Crystal	Symmetry	Case	Functional	Substitution energy [eV]
hexagonal TaMoRu3Pt3	P-6m2, no. 187	point defect Ag_Ru, 1 in 9	MACE-MPA-0 (machine-learned potential)	1.0